The reaction [C4H9S]* + Hf(MeCp)2Me(OMe) → Me* + [C4H9S]Hf(MeCp)2(OMe) (Hf(MeCp)2Me(OMe) = methoxo(methyl)bis(methylcyclopentadienyl)hafnium) at a full inhibitor layer of butanethiol (bound by BuSH + OH* → C4H9S* + H2O; 3.3 per nm²) on a-HfO$_{2}$ with a surface OH coverage of 6.7 per nm² (1.19 nm² cell, gas at 10 Pa) was studied in transition-state theory on rev-vdW-DF2//r2SCAN+rVV10 (remark: not checked against measurements; one patch of a glass that a learned potential made; with estimated vibrations), where its activation energy of the reaction from the adsorbed state, from the local Arrhenius slope at 250 °C equals 1.74 eV, its log k (base 10, k in s⁻¹) for the surface reaction from the adsorbed state at 250 °C equals -6.3, its log k$_{b}$ (base 10, backward reaction, s⁻¹) at 250 °C equals 9.0 and its log10 of the reactive sticking probability at 250 °C equals -17.3. Within HSE06 hybrid DFT, a substitutional Zn impurity at the Al site (Zn$_\text{Al}$) in aluminum nitride (in its lowest form at each charge) (remark: not checked against measurements) is found to have a lowest principal value of the force dipole tensor at defect charge q = 0 (positive when it dilates the crystal) of 2.5 eV, an intermediate eigenvalue of the elastic dipole tensor in charge state 0 (positive for lattice expansion) of 7.3 eV and a P$_{1}$ in the 0 charge state (elastic dipole principal values ordered P$_{1}$ ≥ P$_{2}$ ≥ P$_{3}$, positive for dilatation of the crystal) of 7.3 eV.